With HSE, we obtain for the point defect Ir_Zn in indium gallium zinc oxide (R3m) (remark: spin-orbit coupling matters here, and is left out; less sure for a partly filled d or f shell; the host's gap may be too narrow) a transition level above valence band (+3/+2) of 1.37 eV, a transition level below conduction band (+3/+2) of 1.67 eV, a transition level above valence band (+2/+1) of 1.96 eV and a transition level below conduction band (+2/+1) of 1.08 eV.

With LAK with a full core hole on r2SCAN geometries, we obtain for an O atom (neighbours Ga at 1.86 Å (which has 5 O), In at 2.08 Å (5 O), In at 2.08 Å (5 O)) in a-In–Ga–Zn–O with cation ratio In:Ga:Zn = 1:2:1 (pristine, quenched model 2, 1 eV broadening, energies calibrated against the measured ZnO peak) (remark: such values missed their lab check; a learned potential made the glass) a peak energy of the O K-edge absorption (5th of 5 peaks) of 546.4 eV.